DFT results

When an O atom (bonded to 1 In, 1 Ga and 2 Zn; 2.91 Å from the defect) at an O vacancy holding one H (charge -1; as H on metal; the missing O was bonded to 1 In and 3 Zn; nearest metals In at 1.4 Å, Zn at 2.2 Å, Zn at 2.4 Å, Zn at 3.0 Å and In at 3.2 Å) in amorphous InGaZnO4 is calculated with HSE06 on r2SCAN geometries (remark: such values missed their lab check; a learned potential made the glass; metals trap two of the electrons, and in HSE06 such forms are almost never as stable as charge +1; includes a lasting rearrangement of the glass), the quadrupole coupling C_Q of ¹⁷O is 3.31 MHz.